Q: What does r²SCAN give for orthorhombic BeBN (space group Cmcm)?
A: The average volume per atom is 8.3 Å³/atom.